Crystal; Space group; Method; Computed bandgap energy [eV]
Al4Sb3N; P-43m, #215; HSE; 0.0